NH₂-functionalized α-cristobalite SiO₂(101) (4.9 groups nm⁻²), MoOCl4 adsorbed, 1.63 nm² supercell
functional: r2SCAN+rVV10
remark: the slab has a lower form; the surface is metastable, as it has a lower form
minimum Mo(molecule)–N(surface) distance: 2.46 Å
sum of the Bader net atomic charges over the adsorbed molecule: -0.13 e

clean W(110) surface, reaction MoO2Cl2 → MoO2Cl* + Cl* at a full inhibitor layer of butanethiol (bound by BuSH → C4H9S* + ½ H2; 6.1 per nm²), A = 1.48 nm², P = 10 Pa
functional: transition-state theory on r2SCAN+rVV10
remark: not checked against measurements; from a constrained structure, not a true saddle; the adsorbed precursor is ionized, so this holds only at about one per cell; the inhibitors move aside, over an unknown barrier; the top may be a constrained point on the way into the layer; with estimated vibrations
log10 of the site-normalised net rate (s⁻¹) at 250 °C, parallel reactions not considered: -17.1
log10 of the site-normalised net rate (s⁻¹) at 400 °C, parallel reactions not considered: -13.4
log10 of the site-normalised net rate (s⁻¹) at 550 °C, parallel reactions not considered: -11.0

clean TiN (100) facet, Co(CO)3(NO) adsorbed, 1.16 nm² supercell
functional: optB88-vdW//r2SCAN+rVV10
remark: not checked against measurements; its electronic state is in doubt; the adsorbed molecule has a nearly broken bond
E_ads of the molecule (negative = bound): -2.23 eV

clean Ru(0001) surface, HfCl4 adsorbed on a full inhibitor layer of 1,3-diisopropylimidazol-2-ylidene (bound by IiPr → C9H15N2* + ½ H2; 1.9 per nm²), less one molecule per cell,, A = 1.57 nm², P = 10 Pa
functional: transition-state theory on optB88-vdW//r2SCAN+rVV10
remark: not checked against measurements; with estimated vibrations
common logarithm of the fraction of sites occupied by the intact molecule at equilibrium at 250 °C, disregarding reactions: 0.0

clean Mo(110) surface, reaction MoO2Cl2 → MoOCl2* + O* at a full inhibitor layer of CF3C2H4SH (bound by CF3C2H4SH → C3H4SF3* + ½ H2; 5.9 per nm²), less one molecule per cell,, 1.54 nm² supercell
functional: r2SCAN+rVV10
remark: not checked against measurements; other bonds change too; the inhibitors move aside, over an unknown barrier; the reference layer relaxed to a lower form
reaction energy from the separated reactants to the adsorbed products: -3.64 eV

distorted bare cubic TaN(100) surface, HfCl4 adsorbed on a full inhibitor layer of bis(dimethylamino)dimethylsilane (bound by SiMe2(NMe2)2 → SiC4H12N* + C2H6N*; 1.3 per nm²), 1.54 nm² supercell
functional: r2SCAN+rVV10
remark: not checked against measurements; its electronic state is in doubt; the ideal slab's distortion is peculiar to this cell
E_ads of the molecule (negative = bound): -1.82 eV

m-HfO₂(-111) with surface hydroxyls present as bridging OH (2.3 nm⁻²) and terminal OH (2.3 nm⁻²), reaction Mo(CO)6 → MoC6O6* (in which the surface's O-H bond parts), A = 1.31 nm², P = 10 Pa
functional: transition-state theory on rev-vdW-DF2//r2SCAN+rVV10
remark: this method missed its lab check on sticking probabilities
k_B T² d ln k/dT for the reaction from the adsorbed state at 250 °C: 0.56 eV
log10(k/s⁻¹) from the adsorbed state at 250 °C: 6.4
base-10 logarithm of the reverse rate coefficient in s⁻¹ at 250 °C: 7.0
log10 of the forward turnover frequency in s⁻¹ at 250 °C, neglecting the reverse reaction: -2.0

OH-covered wurtzite CoO(0001) (5.7 bridging OH/nm²) as a model for the native oxide on Co, reaction O-H* + Mo(PhEt)2 → O-Mo(PhEt)(PhEt·H)* (Mo(PhEt)2 = bis(ethylbenzene)molybdenum), A = 1.40 nm², P = 10 Pa
functional: transition-state theory on rev-vdW-DF2//r2SCAN+rVV10
remark: this method missed its lab check on sticking probabilities; a lower path may exist; this method nearly closes the oxide's gap; with estimated vibrations
log10(k/s⁻¹) from the adsorbed state at 250 °C: -2.1

clean Cu(111) surface, reaction C3H4F3S* → C3H4F3* + S* at a full inhibitor layer of CF3C2H4SH (bound by CF3C2H4SH → C3H4SF3* + ½ H2; 6.1 per nm²), 1.48 nm² supercell
functional: transition-state theory on rev-vdW-DF2//r2SCAN+rVV10
remark: r2SCAN+rVV10 missed its lab check on layers' densities and losses; a structure isn't fully relaxed; the product can fall back, so it assumes a further step that takes 1 s; the products may lie far above their lowest places; with estimated vibrations
log10 of the site-normalised net rate (s⁻¹) at 150 °C, parallel reactions not considered: -14.2
log10 of the site-normalised net rate (s⁻¹) at 250 °C, parallel reactions not considered: -11.6
log10 of the site-normalised net rate (s⁻¹) at 350 °C, parallel reactions not considered: -9.8
log10 of the site-normalised net rate (s⁻¹) at 450 °C, parallel reactions not considered: -8.5

β-Si3N4(0001) with 6.0 Si-H and 6.0 NH per nm², reaction N-H* + Ru(tmm)(CO)3 → N-Ru(CO)3(tmm·H)* (Ru(tmm)(CO)3 = tricarbonyl(trimethylenemethane)ruthenium), 1.50 nm² cell, gas at 10 Pa
functional: transition-state theory on optB88-vdW//r2SCAN+rVV10
remark: r2SCAN+rVV10 missed its lab check on sticking probabilities; with estimated vibrations
log10 of the site-normalised net rate (s⁻¹) at 150 °C, parallel reactions not considered: -28.5
log10 of the site-normalised net rate (s⁻¹) at 250 °C, parallel reactions not considered: -23.4
log10 of the site-normalised net rate (s⁻¹) at 350 °C, parallel reactions not considered: -19.9
log10 of the site-normalised net rate (s⁻¹) at 450 °C, parallel reactions not considered: -17.3

amorphous MoO3 with 4.1 OH per nm² (a model of molybdenum's native oxide), reaction [C5H4N]H* + MoO2Cl2 → [C5H4N]MoO2Cl* + HCl at a full inhibitor layer of pyridine (bound by pyridine → C5H4N* + H*; 2.0 per nm²), 1.46 nm² cell
functional: optB88-vdW//r2SCAN+rVV10
remark: not checked against measurements; a structure isn't fully relaxed; one patch of a glass that a learned potential made
overall reaction energy, separated reactants to separated products: -0.64 eV